Simulation summary

Task: estimate the r2SCAN meta-GGA result for a Zn atom (bonded to 5 O; 2.51 Å from the defect) at interstitial H (charge -1; as a hydroxyl; nearest metals Zn at 2.5 Å, In at 2.6 Å, In at 2.6 Å, Zn at 2.9 Å and Ga at 3.0 Å) in amorphous indium gallium zinc oxide with an atomic ratio of In:Ga:Zn = 2:2:1 (remark: not checked against measurements; a learned potential made the glass; metals trap two of the electrons, and in HSE06 such forms are almost never as stable as charge +1; includes a lasting rearrangement of the glass; without the cell's charged background, about 0.2 eV higher per unit of positive charge; with the core hole its sign may differ).
Answer: initial-state Zn 1s binding-energy shift (relative to its element's mean in the defect-free film) -0.10 eV and initial-state Zn 1s binding-energy shift (relative to the same atom without the defect) -0.11 eV

Task: estimate the r2SCAN meta-GGA result for a Zn atom (bonded to 4 O; 3.63 Å from the defect) at an O vacancy (charge 0; the missing O was bonded to 2 In, 1 Ga and 1 Zn; nearest metals In at 1.9 Å, In at 2.2 Å, Ga at 2.4 Å, Zn at 3.0 Å and Zn at 3.4 Å) in amorphous indium gallium zinc oxide with an atomic ratio of In:Ga:Zn = 2:1:3 (remark: not checked against measurements; a learned potential made the glass; includes a lasting rearrangement of the glass; with the core hole its sign may differ).
Answer: initial-state Zn 1s binding-energy shift (relative to its element's mean in the defect-free film) 0.10 eV and initial-state Zn 1s binding-energy shift (relative to the same atom without the defect) 0.06 eV

Task: estimate the r2SCAN meta-GGA result for a Zn atom (bonded to 4 O; 3.89 Å from the defect) at an O vacancy (charge 0; the missing O was bonded to 2 In and 1 Ga; nearest metals Ga at 1.6 Å, In at 1.9 Å, In at 2.6 Å, Zn at 2.7 Å and Zn at 2.9 Å) in amorphous indium gallium zinc oxide with an atomic ratio of In:Ga:Zn = 2:1:1 (remark: not checked against measurements; a learned potential made the glass; with the core hole its sign may differ).
Answer: initial-state Zn 1s binding-energy shift (relative to its element's mean in the defect-free film) 0.02 eV and initial-state Zn 1s binding-energy shift (relative to the same atom without the defect) 0.03 eV

Q: What does r2SCAN meta-GGA give for a Zn atom (bonded to 4 O; 2.99 Å from the defect) at interstitial H (charge +1; as a hydroxyl; nearest metals Zn at 2.4 Å, In at 2.6 Å, In at 2.7 Å, Zn at 2.9 Å and Zn at 3.0 Å) in amorphous InGaZnO4 (cooled at 3 K/ps) (remark: not checked against measurements; a learned potential made the glass; without the cell's charged background, about 0.2 eV higher per unit of positive charge; with the core hole its sign may differ)?
A: The initial-state Zn 1s binding-energy shift (relative to its element's mean in the defect-free film) is -0.07 eV and the initial-state Zn 1s binding-energy shift (relative to the same atom without the defect) is 0.07 eV.

Q: What does r2SCAN meta-GGA give for a Zn atom (bonded to 4 O; to 5 O without the defect; 2.35 Å from the defect) at an O vacancy holding one H (charge -1; as H on metal; the missing O was bonded to 2 In and 2 Zn; nearest metals In at 1.7 Å, Zn at 1.9 Å, Zn at 2.0 Å, Zn at 2.6 Å and Zn at 3.3 Å) in amorphous indium gallium zinc oxide with an atomic ratio of In:Ga:Zn = 1:1:2 (remark: not checked against measurements; a learned potential made the glass; it may ionize in a larger cell; metals trap two of the electrons, and in HSE06 such forms are almost never as stable as charge +1; includes a lasting rearrangement of the glass; without the cell's charged background, about 0.2 eV higher per unit of positive charge; with the core hole its sign may differ)?
A: The initial-state Zn 1s binding-energy shift (relative to its element's mean in the defect-free film) is -0.11 eV and the initial-state Zn 1s binding-energy shift (relative to the same atom without the defect) is 0.14 eV.

Q: What does r2SCAN meta-GGA give for a Zn atom (bonded to 5 O; to 4 O without the defect; 2.54 Å from the defect) at interstitial H (charge -1; as a hydroxyl; nearest metals Zn at 2.4 Å, Zn at 2.5 Å, Zn at 2.5 Å, Ga at 2.7 Å and In at 2.8 Å) in amorphous indium gallium zinc oxide with an atomic ratio of In:Ga:Zn = 5:1:6 (remark: not checked against measurements; a learned potential made the glass; it may ionize in a larger cell; metals trap two of the electrons, and in HSE06 such forms are almost never as stable as charge +1; includes a lasting rearrangement of the glass; without the cell's charged background, about 0.2 eV higher per unit of positive charge; with the core hole its sign may differ)?
A: The initial-state Zn 1s binding-energy shift (relative to its element's mean in the defect-free film) is -0.21 eV and the initial-state Zn 1s binding-energy shift (relative to the same atom without the defect) is 0.00 eV.

Task: estimate the r2SCAN meta-GGA result for a Zn atom (bonded to 4 O; 2.40 Å from the defect) at interstitial H (charge -1; as H on metal; nearest metals In at 2.0 Å, In at 2.1 Å, Zn at 2.4 Å, Zn at 2.6 Å and Zn at 2.7 Å) in amorphous In-Zn oxide (In:Zn = 1:3) (remark: not checked against measurements; a learned potential made the glass; usually not the lowest form at this charge; without the cell's charged background, about 0.2 eV higher per unit of positive charge; with the core hole its sign may differ).
Answer: initial-state Zn 1s binding-energy shift (relative to its element's mean in the defect-free film) 0.02 eV and initial-state Zn 1s binding-energy shift (relative to the same atom without the defect) -0.11 eV

Q: What does r2SCAN meta-GGA give for a Zn atom (bonded to 5 O; 3.23 Å from the defect) at interstitial H (charge +1; as a hydroxyl; nearest metals Zn at 2.4 Å, Zn at 2.4 Å, Zn at 2.4 Å, Zn at 2.5 Å and Zn at 2.5 Å) in amorphous In-Zn oxide (In:Zn = 1:5) (remark: not checked against measurements; a learned potential made the glass; without the cell's charged background, about 0.2 eV higher per unit of positive charge; with the core hole its sign may differ)?
A: The initial-state Zn 1s binding-energy shift (relative to its element's mean in the defect-free film) is -0.43 eV and the initial-state Zn 1s binding-energy shift (relative to the same atom without the defect) is -0.14 eV.

Task: estimate the r2SCAN meta-GGA result for a Zn atom (bonded to 4 O; to 5 O without the defect; 3.92 Å from the defect) at an O vacancy (charge +2; the missing O was bonded to 3 In; nearest metals In at 2.1 Å, In at 2.6 Å, In at 3.4 Å, In at 3.5 Å and In at 3.5 Å) in In-Zn-O in the amorphous phase (In:Zn at. ratio 2:1) (remark: not checked against measurements; a learned potential made the glass; without the cell's charged background, about 0.2 eV higher per unit of positive charge; with the core hole its sign may differ).
Answer: initial-state Zn 1s binding-energy shift (relative to its element's mean in the defect-free film) -0.32 eV and initial-state Zn 1s binding-energy shift (relative to the same atom without the defect) 0.17 eV

Q: What does r2SCAN meta-GGA give for a Zn atom (bonded to 5 O; to 4 O without the defect; 2.62 Å from the defect) at an O vacancy holding two H (charge 0; as two H on metals; the missing O was bonded to 1 Ga and 3 Zn; nearest metals Zn at 2.0 Å, Zn at 2.1 Å, Ga at 2.6 Å, Zn at 2.8 Å and Zn at 3.3 Å) in amorphous indium gallium zinc oxide with an atomic ratio of In:Ga:Zn = 1:3:6 (remark: not checked against measurements; a learned potential made the glass; with the core hole its sign may differ)?
A: The initial-state Zn 1s binding-energy shift (relative to its element's mean in the defect-free film) is 0.14 eV and the initial-state Zn 1s binding-energy shift (relative to the same atom without the defect) is 0.01 eV.

Q: What does r2SCAN meta-GGA give for a Zn atom (bonded to 4 O; 3.82 Å from the defect) at an O vacancy (charge 0; the missing O was bonded to 2 In, 1 Ga and 1 Zn; nearest metals In at 1.5 Å, In at 1.7 Å, Ga at 2.3 Å, Zn at 2.9 Å and Ga at 3.4 Å) in amorphous indium gallium zinc oxide with an atomic ratio of In:Ga:Zn = 3:1:2 (remark: not checked against measurements; a learned potential made the glass; includes a lasting rearrangement of the glass; with the core hole its sign may differ)?
A: The initial-state Zn 1s binding-energy shift (relative to its element's mean in the defect-free film) is 0.02 eV and the initial-state Zn 1s binding-energy shift (relative to the same atom without the defect) is 0.50 eV.

Q: What does r2SCAN meta-GGA give for a Zn atom (bonded to 4 O and 1 H; to 4 O without the defect; 1.77 Å from the defect) at an O vacancy holding one H (charge -1; as H on metal; the missing O was bonded to 2 Ga and 1 Zn; nearest metals Ga at 1.7 Å, Zn at 1.8 Å, Ga at 2.5 Å, Zn at 3.1 Å and Zn at 3.3 Å) in Ga-Zn-O in the amorphous phase (Ga:Zn at. ratio 1:5) (remark: not checked against measurements; a learned potential made the glass; metals trap two of the electrons, and in HSE06 such forms are almost never as stable as charge +1; without the cell's charged background, about 0.2 eV higher per unit of positive charge; with the core hole its sign may differ)?
A: The initial-state Zn 1s binding-energy shift (relative to its element's mean in the defect-free film) is 0.08 eV and the initial-state Zn 1s binding-energy shift (relative to the same atom without the defect) is 0.23 eV.

Task: estimate the r2SCAN meta-GGA result for a Zn atom (bonded to 4 O; 3.67 Å from the defect) at an O vacancy (charge +2; the missing O was bonded to 4 In; nearest metals In at 2.3 Å, In at 2.3 Å, In at 2.3 Å, In at 2.5 Å and In at 3.3 Å) in In-Zn-O in the amorphous phase (In:Zn at. ratio 1:1) (remark: not checked against measurements; a learned potential made the glass; the structure isn't a minimum in HSE06; includes a lasting rearrangement of the glass; without the cell's charged background, about 0.2 eV higher per unit of positive charge; with the core hole its sign may differ).
Answer: initial-state Zn 1s binding-energy shift (relative to its element's mean in the defect-free film) -0.27 eV and initial-state Zn 1s binding-energy shift (relative to the same atom without the defect) -0.18 eV

Task: estimate the r2SCAN meta-GGA result for a Zn atom (bonded to 5 O; 3.22 Å from the defect) at an O vacancy holding one H (charge -1; as H on metal; the missing O was bonded to 2 Ga and 1 Zn; nearest metals Ga at 1.8 Å, Zn at 1.9 Å, Ga at 2.7 Å, Ga at 3.1 Å and Ga at 3.4 Å) in amorphous indium gallium zinc oxide with an atomic ratio of In:Ga:Zn = 1:1:4 (remark: not checked against measurements; a learned potential made the glass; it may ionize in a larger cell; metals trap two of the electrons, and in HSE06 such forms are almost never as stable as charge +1; without the cell's charged background, about 0.2 eV higher per unit of positive charge; with the core hole its sign may differ).
Answer: initial-state Zn 1s binding-energy shift (relative to its element's mean in the defect-free film) -0.43 eV and initial-state Zn 1s binding-energy shift (relative to the same atom without the defect) 0.02 eV

Q: What does r2SCAN meta-GGA give for a Zn atom (bonded to 6 O; to 5 O without the defect; 3.66 Å from the defect) at an O vacancy (charge 0; the missing O was bonded to 1 In and 2 Ga; nearest metals Ga at 1.2 Å, In at 1.9 Å, Ga at 2.1 Å, Ga at 3.3 Å and Zn at 3.4 Å) in amorphous indium gallium zinc oxide with an atomic ratio of In:Ga:Zn = 2:1:2 (remark: not checked against measurements; a learned potential made the glass; it may ionize in a larger cell; with the core hole its sign may differ)?
A: The initial-state Zn 1s binding-energy shift (relative to its element's mean in the defect-free film) is -0.29 eV and the initial-state Zn 1s binding-energy shift (relative to the same atom without the defect) is -0.40 eV.

Task: estimate the r2SCAN meta-GGA result for a Zn atom (bonded to 5 O; 3.50 Å from the defect) at an O vacancy holding one H (charge +1; as H on metal; the missing O was bonded to 1 In, 1 Ga and 1 Zn; nearest metals Ga at 1.9 Å, Zn at 2.3 Å, In at 2.6 Å, Zn at 3.0 Å and In at 3.5 Å) in amorphous indium gallium zinc oxide with an atomic ratio of In:Ga:Zn = 4:2:3 (remark: not checked against measurements; a learned potential made the glass; without the cell's charged background, about 0.2 eV higher per unit of positive charge; with the core hole its sign may differ).
Answer: initial-state Zn 1s binding-energy shift (relative to its element's mean in the defect-free film) 0.10 eV and initial-state Zn 1s binding-energy shift (relative to the same atom without the defect) 0.10 eV

Q: What does r2SCAN meta-GGA give for a Zn atom (bonded to 4 O; 2.70 Å from the defect) at interstitial H (charge -1; as a hydroxyl; nearest metals Zn at 2.5 Å, Zn at 2.7 Å, Zn at 2.8 Å, Ga at 2.9 Å and Ga at 3.0 Å) in Ga-Zn-O in the amorphous phase (Ga:Zn at. ratio 1:2) (remark: not checked against measurements; a learned potential made the glass; it may ionize in a larger cell; metals trap two of the electrons, and in HSE06 such forms are almost never as stable as charge +1; without the cell's charged background, about 0.2 eV higher per unit of positive charge; with the core hole its sign may differ)?
A: The initial-state Zn 1s binding-energy shift (relative to its element's mean in the defect-free film) is -0.24 eV and the initial-state Zn 1s binding-energy shift (relative to the same atom without the defect) is 0.03 eV.